First-principles data

NiBi2F8, neutral F vacancy (next to 1 Ni) in a sheet, 33-atom cell by HSE06 (remark: doubtful) → calculated widest gap near the Fermi level 1.894 eV
Sc₂InGa₂N₅ (space group R3̄m), point defect Ga_In⁰, supercell of 40 atoms by B3PW91 → calculated widest gap near the Fermi level 2.434 eV, calculated gap between filled and empty levels 2.434 eV
ReSeTe, two-dimensional structure by SCAN+rVV10 → calculated widest gap near the Fermi level 1.203 eV, calculated gap between filled and empty levels 1.203 eV
Mg₃MnN₃ (space group P3̄), point defect V_N⁰, supercell of 42 atoms by HSE06 → calculated widest gap near the Fermi level 0.636 eV, calculated gap between filled and empty levels 0.636 eV, net spin moment of the cell 1 μB, largest spin moment on one atom 1.982 μB
Zn₃Mo₂O₉ (space group P2₁/m) by PBE0 → calculated widest gap near the Fermi level 5.557 eV, calculated gap between filled and empty levels 5.557 eV
LiBC₂O₄F₂ (space group Cmcm) by DD-PBE0 → calculated widest gap near the Fermi level 9.083 eV, calculated gap between filled and empty levels 9.083 eV
Sc₂TiO₅ (space group Cmc2₁), point defect Hf_Sc (site 1 of 2), 1-in-12 replacement by r2SCAN → calculated widest gap near the Fermi level 3.558 eV, calculated gap between filled and empty levels 0.072 eV
Cu₂CoGeS₄ (space group I4̄2m) by GW (G0W0 from r2SCAN) (remark: not the ground state) → calculated widest gap near the Fermi level 0.249 eV, calculated gap between filled and empty levels 0.249 eV